Simulation summary

| Crystal | Space group | Functional | Result |
|---|---|---|---|
| Ba2YbReO6 | Fm-3m | DFT-r2SCAN | ρ_calc 8.36 g/cm3 |
| Ag2GaGeSe4 | I-4 | r2SCAN+rVV10 | 4d orbital population per Ag atom (occupied states) 9.8; centroid of the occupied Ag 4d PDOS (E_F = 0) -4.32 eV; 4s orbital population per Ga atom (occupied states) 1.1; centroid of the occupied Ga 4s PDOS (E_F = 0) -8.53 eV; 4p orbital population per Ga atom (occupied states) 1.7; 4s orbital population per Ge atom (occupied states) 1.7 |
| Ni2RuIr | Cm | DFT-r2SCAN | Ni 3d partial density of states at the Fermi level per eV per Ni atom 0.90; Ru 4d partial density of states at the Fermi level per eV per Ru atom 1.04; Ir 5d partial density of states at the Fermi level per eV per Ir atom 0.74 |
| RbScHBP2O9 | P-1 | DFT-r2SCAN | 4p orbital population per Rb atom (occupied states) 6.0; band center ε_4p − E_VBM of occupied Rb states -8.10 eV; 3d orbital population per Sc atom (occupied states) 1.1; band center ε_3d − E_VBM of occupied Sc states -3.23 eV; 1s orbital population per H atom (occupied states) 0.3; band center ε_1s − E_VBM of occupied H states -6.45 eV |
| La2PdPtSn4 | Pm | DFT-r2SCAN | Re ε_r at 633 nm wavelength 3.1; Im(ε) at 633 nm 19 |
| LuAg5F8 | I-4 | DFT-r2SCAN | mean net atomic charge of Ag from Bader analysis 0.76 e; mean net atomic charge of Lu from Bader analysis 2.35 e; mean net atomic charge of F from Bader analysis -0.77 e |
| Ca6Co(CN2)2N3 | P2_12_12 | r2SCAN shifted to the HSE06 gap | long-wavelength index of refraction 2.21; electronic dielectric constant 4.89; real refractive index (589 nm) 2.44; birefringence Δn at long wavelengths 0.155; Δn(589 nm) 0.484; direct absorption onset at α = 1 μm⁻¹ 2.35 eV |
| BaPdAu11 | C2/m | DFT-r2SCAN | volume 19.5 Å³/atom |